First-principles data

TlGaSeTe in Fmmm by GGA-PBEsol (remark: doubtful: the gap is so narrow that the bands may be inverted) => CBM effective mass 0.48 m0
ordered Mg0.6Zn0.4O in I4/mmm, no. 139, pressurized to 20 GPa by GGA-PBE => calculated VBM–CBM gap 2.54 eV